Calculated properties

[DFT-r2SCAN] molecular O2 interstitial defect in amorphous InGaO (In/Ga = 1/5), charge 0, as a triplet O2 molecule, with O bonded to no metal, and O bonded to no metal (remark: a learned potential made the glass): O-O bond length = 1.214 Å, highest harmonic wavenumber of the defect's atoms, with the host held = 1512 cm-1, mean Bader charge of that O = -0.08 e